Computed values

Si (No. 227), primary Si recoil, 144-atom cell, T = 0 K, struck atom bound to 4 Si atoms, initial momentum tilted about 3° from [110] and 37° from the direction of a bonding partner, Si atom 3.8 Å forward along the recoil axis at a lateral offset of 0.2 Å by r2SCAN molecular dynamics (remark: not checked against measurements; may be too low, as the damage wasn't relaxed) -> threshold displacement energy for any permanent damage 13.7 eV, threshold displacement energy for Frenkel pair formation (not necessarily involving the struck atom) 13.7 eV
SiC (P63mc), recoiling C atom, 4H polytype, on one of the polytype's inequivalent sites, bonded to 4 Si, 192-atom cell at 0 K, kicked about 3° off the line of one of its bonds, towards that neighbour, 3° from pointing at a bonded neighbour, 68° from the c axis, on a line that passes 0.1 Å from the Si atom 1.9 Å ahead by r2SCAN molecular dynamics (remark: not checked against measurements) -> threshold displacement energy for any permanent damage 41.0 eV, threshold displacement energy for Frenkel pair formation (not necessarily involving the struck atom) 41.0 eV
Si3N4, primary Si recoil, β-Si3N4 structure, bonded to 4 N, 182-atom cell at 0 K, kicked along [0.18 -0.36 0.18 -1], 49° from pointing at a bonded neighbour, on a line that passes 0.8 Å from the Si atom 4.1 Å ahead by r2SCAN molecular dynamics (remark: not checked against measurements) -> threshold displacement energy for any permanent damage 64.5 eV, threshold displacement energy for Frenkel pair formation (not necessarily involving the struck atom) 64.5 eV
C (Fd-3m), recoiling C atom, bonded to 4 C, 184-atom cell at 0 K, kicked along [-1 0.19 0], 47° from pointing at a bonded neighbour, on a line that passes 0.7 Å from the C atom 3.5 Å ahead by r2SCAN molecular dynamics (remark: not checked against measurements) -> threshold displacement energy for any permanent damage 34.2 eV, threshold displacement energy for Frenkel pair formation (not necessarily involving the struck atom) 34.2 eV